We ran PET-OMat-S (machine-learned potential) on the (100) surface plane of Rh3Cu (space group I4/mmm) (d_slab = 3.7 Å) and found that its surface energy γ is 2.07 J m⁻². We ran r2SCAN on the (010) surface of Bi3AsSe3 (space group P21/m) (8.4 Å film) and found that its calculated E_gap is 0.75 eV. When WRu3Al2 (space group P4/mmm) is calculated with PBEsol, the elastic modulus C33 is 370.6 GPa, the elastic modulus C44 is 134.3 GPa, the ν_VRH is 0.304, the longitudinal sound speed in the polycrystalline material is 5.992 km s⁻¹, the polycrystalline shear wave velocity is 3.178 km s⁻¹ and the Debye temperature from elastic wave velocities is 442.1 K. We ran HSE06 on the (110) surface of Mo3Cr (space group P4/mmm) (6.5 Å film) (remark: doubtful) and found that its average DOS within approximately ±0.2 eV of the Fermi level is 0.597 states/eV per atom. When Li3YAs2 (space group P-3m1) is calculated with PBEsol, the minimum optical phonon frequency ω_min at the Γ point (imaginary modes negative) is 128.8 1/cm. When a sheet of ZrTi2Sn2Se10 is calculated with LDA, the CBM depth below vacuum is 5.60 eV. We ran PBEsol+SOC on ScHfCo2 (space group P4/mmm) and found that its net magnetic moment μ is 0.28 μ_B/atom. We ran HSE06 on the neutral point defect O_{i} in MnNi14As (space group P4/mmm) (supercell size: 32 atoms) and found that its total spin moment per cell is 30.4 μ_B and its maximum local spin moment is 3.995 μ_B. We ran HSE06 on the (10-10) surface plane of MgPb2Se3 (space group P-3m1) (d_slab = 7.2 Å) and found that its average distance from each atom to its closest neighbor is 2.680 Å, its slab thickness between the outermost nuclei is 7.455 Å and its shortest interatomic distance is 2.441 Å. When Mn2Rh2CoIrSi2 (space group P-4m2) is calculated with optPBE-vdW, the net magnetic moment μ is 1.24 μ_B/atom. When the neutral point defect H_{i} in MgY3Sc3Se8 (space group R-3m) (30-atom simulation cell, with respect to the elemental phases) is calculated with HSE06 (remark: doubtful: it includes the strain energy of another functional's geometry), the defect formation energy is 0.22 eV. We ran r2SCAN on the point defect F_{C} (site 2 of 2) in Ti4C3S (space group P63/mmc) (16.7% F substitution) and found that its cell length a is 3.126 Å, its lattice parameter c is 22.23 Å, its doped-site bond distance d_avg, averaged over the 6 nearest neighbours is 2.480 Å and its relative change in volume per atom is 4.154 %.